Calculated properties

an optimally tuned hybrid (PBE-based) run on ZnBi3PbLi3Cl16 (P-4, tetragonal) finished: tuned fraction of short-range exact exchange = 39.8 %, Wannier spread Ω of the orbital used for tuning = 1.38 Å²
an optimally tuned hybrid (PBE-based) run on GaRbCs2OS2 (P21/c, monoclinic) finished: tuned fraction of short-range exact exchange = 34.2 %, Wannier spread Ω of the orbital used for tuning = 2.87 Å²
an optimally tuned hybrid (PBE-based) run on tetragonal scheelite VBiO4 finished: tuned fraction of short-range exact exchange = 18.0 %, Wannier spread Ω of the orbital used for tuning = 1.07 Å²
an optimally tuned hybrid (PBE-based, from HSE06's permittivity) run on Ca2InGa2GeSi2O12F (P21/m), permittivity: HSE06 finished: tuned fraction of short-range exact exchange = 32.1 %, Wannier spread Ω of the orbital used for tuning = 0.93 Å²
an optimally tuned hybrid (PBE-based) run on ordered InAs0.25P0.75 (P63mc, hexagonal) finished: tuned fraction of short-range exact exchange = 22.0 %, Wannier spread Ω of the orbital used for tuning = 3.64 Å²
an optimally tuned hybrid (PBE-based) run on CoAl5B6O18 (P-3, trigonal) finished: tuned fraction of short-range exact exchange = 30.7 %, Wannier spread Ω of the orbital used for tuning = 0.82 Å²
an optimally tuned hybrid (PBE-based) run on ZnGa2GeN4 (Pmn21) finished: tuned fraction of short-range exact exchange = 21.9 %, Wannier spread Ω of the orbital used for tuning = 1.58 Å²
an optimally tuned hybrid (PBE-based) run on Zn2Ag2GeSiTe6 (P21, monoclinic) finished: tuned fraction of short-range exact exchange = 31.3 %, Wannier spread Ω of the orbital used for tuning = 3.14 Å²
an optimally tuned hybrid (PBE-based) run on stannite SnMgCu2S4 finished: tuned fraction of short-range exact exchange = 24.4 %, Wannier spread Ω of the orbital used for tuning = 3.64 Å²
an optimally tuned hybrid (PBE-based) run on V4Ba2KSi2N11 (P4bm, tetragonal) finished: tuned fraction of short-range exact exchange = 24.8 %, Wannier spread Ω of the orbital used for tuning = 1.76 Å²
an optimally tuned hybrid (PBE-based) run on wurtzite AgBr (P63mc) finished: tuned fraction of short-range exact exchange = 38.5 %, Wannier spread Ω of the orbital used for tuning = 4.34 Å²
an optimally tuned hybrid (PBE-based) run on GaAgSi2P4 (I-4, tetragonal) finished: tuned fraction of short-range exact exchange = 20.1 %, Wannier spread Ω of the orbital used for tuning = 3.40 Å²